Simulation summary

vdW-DF-C09 predicts that HfO3Sr [P4/mbm] has a mean atomic volume of 13.6 Å³/atom.
MACE-MPA-0 (machine-learned potential) gives HfWVC3 [P-3m1] (at 5 GPa) (remark: without LO-TO splitting) a highest-frequency Γ mode without LO–TO splitting of 658 cm-1.